DFT results

With SCAN, we obtain for Ga3In2P3Te2Se in #25 (remark: doubtful) a CBM effective mass of 0.11 m₀.
With rVV10, we obtain for Y2H2SeS3 in #6 a V/N of 22 Å³ per atom.
Calculations on ordered Sr2.5Ca0.5Ag2Zn in #12 with mBEEF yield a V/N of 30 Å³ per atom.
With PBEsol, we obtain for LaAuO2 in R-3m (+0.5% biaxial strain in the (0001) plane) a frequency of the lowest Γ-point optical mode (negative values denote imaginary frequencies) of 82.41 cm^-1.
With AM05, we obtain for Mn2ZnGaGe2 in Cmcm a total magnetic moment per atom of 0.7 μ_B/atom.
Calculations on AgRbH2Br4 in #23 with r²SCAN+D3(BJ) yield a formation energy from the elements of -0.9 eV atom⁻¹.
With r²SCAN, we obtain for AlY3N in #221 (under biaxial strain of +1.6% in the (111) plane) a bulk resistivity × MFP, c direction of 22.33 10⁻¹⁶ Ω m², a strain energy per atom of 7.074 meV/atom and a ⟨σ∥⟩ (tension positive) of 3.171 GPa.
With PBEsol, we obtain for Pt3Nb in #194 (at the lattice parameters of NbIr3) a resistivity ρ at 300 K of 43 μΩ·cm.